Computed values

KZnSb (No. 194); r2SCAN+rVV10; formation energy: -0.5 eV/atom